Within SevenNet-l3i5 (machine-learned potential), NiAs-type chromium(II) telluride [P6$_{3}$/mmc] (+2.4% biaxial strain in (11$\bar{2}$0), no Poisson relaxation) is found to have an E$_{strained}$ − E$_{unstrained}$ of 9.011 meV atom⁻¹ and an average in-plane stress (tensile positive) of 2.515 GPa. HfO$_{6}$Sr$_{2}$Ti [Amm2] (ε$_{biax}$ = +1.5% in the (001) plane) was studied in LDA, where its E$_{strained}$ − E$_{unstrained}$ equals 5.639 meV atom⁻¹ and its average in-plane stress (tensile positive) equals 4.891 GPa. C$_{6}$PbSi$_{5}$ [P3m1] (ε$_{biax}$ = -2.4% in the (0001) plane) was studied in PBE, where its E$_{strained}$ − E$_{unstrained}$ equals 20.77 meV atom⁻¹ and its average in-plane stress (tensile positive) equals -12.31 GPa. Within PET-OMat-S (machine-learned potential), SbTe$_{4}$ [P4/mcc] (ε$_{biax}$ = -2.25% in the (001) plane) is found to have an E$_{strained}$ − E$_{unstrained}$ of 9.956 meV atom⁻¹ and an average in-plane stress (tensile positive) of -2.054 GPa.